Calculated properties

Formula & Symmetry & Case & Theory & Remark & Surface formation energy [J m-2] \\
\hline
Au3Ga2Pd3 & P-62m & (10-10) facet, 12.2 Å film & r2SCAN meta-GGA & - & 1.21 \\
CoPt2 & P-62m & (10-10) facet, 12.6 Å film & MEAM (force field) & - & 1.82 \\
Al2CuPt3 & P4/mmm & (110) facet, 6.0 Å film & r2SCAN meta-GGA & - & 1.72 \\
CaH4Pt & Immm & (110) facet, 12.0 Å film & PET-OMat-S+D3(BJ) (machine-learned potential) & - & 0.54 \\
monoclinic Pt3Si & - & (110) facet, 4.5 Å film & r2SCAN meta-GGA & - & 1.49 \\
AsCaNi2Si & I4mm & (100) facet, 4.0 Å film & r²SCAN+rVV10 & doubtful: it includes the strain energy of another functional's geometry & 1.38 \\
ordered Hf0.6Ti0.4N & I4/mmm & (110) facet, 8.8 Å film & DFT (PBEsol) & - & 1.60 \\
AlF6Fr2Tl & Fm-3m & (110) facet, 9.6 Å film & PET-MAD-S 1.6 (machine-learned potential) & - & 0.31 \\
CdSe5Sn4 & I4/mmm & (110) facet, 11.8 Å film & DFT (PBEsol) & - & 0.20 \\
Zr2Ga & P63/mmc & (10-10) surface, 12.5 Å film & r²SCAN+rVV10 & - & 2.23 \\
Sc2AsSe & R-3m & (11-20) surface, 5.7 Å film & r2SCAN meta-GGA & - & 1.27 \\
Au3BiMg2 & P4/mmm & (101) facet, 9.5 Å film & HSE06 hybrid DFT & doubtful: it includes the strain energy of another functional's geometry & 0.89 \\